Computed values

According to MACE-MPA-0 (machine-learned potential), titanium monosilicide [Cmmm, No. 65] (-1.2% uniaxial strain parallel to [001]) has a volume per atom of 14.4 Å³ per atom.

According to SevenNet-l3i5 (machine-learned potential), RuGa [Pm-3m, No. 221] (in the RuSi lattice) has a longitudinal wave speed c$_L$ in a polycrystal of 5.713 km s⁻¹, an isotropic aggregate V$_S$ of 2.500 km s⁻¹ and a Debye temperature from elastic constants of 360.2 K.